The band of the O-C stretch of CH3 bonded to O (mixed with the bend of OH bonded to Si; skeletal bend at Si bonded to C and three O; 2 modes per cell) at the reacting site after the step O-H* + Si(nPr)(OMe)3 → O-Si(nPr)(OMe)2* + MeOH on OH-terminated amorphous SiO₂ (4.1 OH nm⁻²) (1.5 nm² cell) was studied in r2SCAN+rVV10 (remark: such values missed their lab check in r2SCAN+rVV10; one small patch, and a learned potential made the glass; the product may have lower forms), where its intensity-weighted ⟨ν̃_harm⟩ equals 1094 cm-1.